DFT results

aqueous reaction Si(OH)2(OSiH3)(C(CH3)3) + H3PO4 → Si(OH)2(C(CH3)3)(OP(O)(OH)2) + SiH3(OH), 1 M in pure H2O, no dissociation, no explicit solvent waters by r²SCAN-D4/SMD//B3LYP-D4 (remark: checked against only a few measurements) → reaction Gibbs energy Δ$_r$G at 25 °C 7.9 kJ mol⁻¹
single interstitial Mo atom in a-Ta$_3$N$_5$, total charge +6, E$_F$ halfway between the band edges, sample mean over cells with the metal at each cell's lowest-energy site by DFT-r2SCAN (remark: not checked against measurements; a learned potential made the glass) → E$_{sol}$ (ref. bulk Mo) -2.71 eV, solution energy relative to an isolated Mo atom -8.33 eV
CCCHCHCO* dissociation into CHCHCC* and CO* on Rh(100) by RPBE//rev-vdW-DF2 → activation energy from the adsorbed reactant 0.33 eV
amorphous ternary oxide containing gallium and zinc in a mole ratio of 1 to 1, Zn atom (bonded to 4 O; 3.79 Å from the defect) at an O vacancy holding one H (charge +1; as H on metal; the missing O was bonded to 1 Ga and 3 Zn; nearest metals Zn at 1.7 Å, Zn at 2.0 Å, Ga at 2.1 Å, Zn at 2.9 Å and Ga at 3.4 Å) by HSE06 on r²SCAN geometries (remark: such values missed their lab check; a learned potential made the glass) → zinc-67 quadrupolar coupling C_Q -23.7 MHz
amorphous Al$_2$O$_3$ with a surface OH density of 7.2 nm⁻², surface Al atom (bonded to 5 O, and to O of the adsorbate; 3.4 Å below the adsorbate-free surface's top heavy atom) beside reacted OH (turned into H2O (with H from the slab, on Al)), adsorbed at a surface density of 0.90 × 10¹⁴ per cm² by r²SCAN ΔSCF on r²SCAN+rVV10 geometries (remark: its lab check passed, but had no case like this; one small patch, and a learned potential made the glass; the surface is metastable, as it has a lower form; other products may be lower) → Al 2p3/2 relative binding energy (substrate line set to zero) 0.03 eV, Al 2p3/2 XPS shift due to initial-state effects, measured from the substrate's own peak -0.07 eV, relaxation contribution to the Al 2p3/2 chemical shift with respect to the substrate peak 0.10 eV
ordered Hf$_{0.5}$Zr$_{0.5}$O$_2$ (#7), Al$_{Hf}$-Ti$_{Hf}$ complex, polar orthorhombic phase, Hf and Zr in alternate (001) planes, charge -2, spin 1/2, about C1 symmetry, nucleus: Al with 6 O at 1.89 to 2.10 Å, part of the defect, 3.61 Å from the atom with the most spin by DD-PBE0 on HSE06 geometries (remark: the isotropic part lacks core polarization) → ²⁷Al isotropic hyperfine coupling constant 0.44 MHz, ²⁷Al dipolar hyperfine coupling b (A$_∥$ = a$_{iso}$ + 2b) 0.46 MHz
Al(C$_2$H$_5$)$_3$(ads) → Al(C$_2$H$_5$)$_2$(ads) + C$_2$H$_5$(ads) on RuAl(100) (Al termination, Cl precoverage 5.6 nm⁻²), slab area 1.07 × 10⁻¹⁴ cm² per cell by RPBE//rev-vdW-DF2 (remark: the search may have missed a lower arrangement of the layer; it binds differently on the clean surface) → change in apparent activation energy relative to the clean surface, both measured from the gas phase -0.32 eV
β-Si$_3$N$_4$(0001) surface terminated with 6.0 NH$_2$ and 6.0 NH per nm², band of the symmetric N-H stretch of weakly hydrogen-bonded NH2 bonded to Hf and Si (one mode per cell) at the reacting site after the step N-Hf(NH2)(NEtMe)2* + NH3 → N-Hf(NH2)2(NEtMe)* + HNEtMe (earlier: Hf(NEtMe)4 binds at N-H and loses NEtMe as HNEtMe, then NH3 replaces the grafted group's NEtMe with NH2, releasing HNEtMe), computational cell 1.5 nm² in area by DFT-PBEsol (remark: not checked against measurements; the product may have lower forms) → IR intensity per cell with the field normal to the surface 0.2 km/mol
bare Ge(100), with buckled dimers (p(2×2)), C atom (in C6H18N3Sn; bonded to 3 H and N; one of 6 alike) of the adsorbed product of the step Sn(NMe2)4 → Sn(NMe2)3* + NMe2*, coverage 0.78 per nm² by r²SCAN+rVV10 (remark: the product may have lower forms) → shortest C-H bond distance 1.09 Å, maximum bond distance r$_{max}$(C–H) 1.10 Å, C-N bond distance 1.48 Å, height along the surface normal, measured from the adsorbate-free slab's topmost heavy atom 2.4 Å
amorphous ternary oxide containing gallium and zinc in a mole ratio of 5 to 1, Zn atom (bonded to 6 O at 1.93 to 2.41 Å), quenched structure 3, no defects by LAK on r²SCAN geometries (remark: such values missed their lab check; a learned potential made the glass) → zinc-67 quadrupolar coupling C_Q -22.7 MHz
bare (110)-oriented tantalum surface, ordered monolayer of the carboxylic acid C12H24O3 (R-COOH → RCOO* + ½ H2, R = 11-hydroxyundecyl), 2-molecule cell, 3.72 molecules/nm² by rev-vdW-DF2 (remark: a carboxylate has bent over, and binds through its carbon too) → number of gauche dihedrals in the tail chains 0 per cell, ⟨N$_{bonds}$⟩ (molecule–surface) 8 per molecule, average adsorbate–substrate bond length d(O–Ta) 2.25 Å, average adsorbate–substrate bond length d(C–Ta) 2.54 Å
NbN (#187), interstitial chlorine (Cl$_{i}$) diffusion, parallel to [001], the direction of highest diffusivity, in 1 bar HCl + 1 bar H$_2$, treated as a dilute solid solution with no compound phases, at equilibrium Cl replaces one N and pushes it off its site by r²SCAN+rVV10 + harmonic transition-state theory on rescaled r²SCAN geometries and vibrations (remark: not checked against measurements; the small cell strains the interstitial, raising its energy; the small cell strains the saddle, raising its energy; a lower path may have been missed; reaching this path from the most stable site may cost more) → log10 P (permeability in atoms/m/s, T = 100 °C) -152.3, log10 P (permeability in atoms/m/s, T = 400 °C) -76.7, log10 P (permeability in atoms/m/s, T = 800 °C) -41.6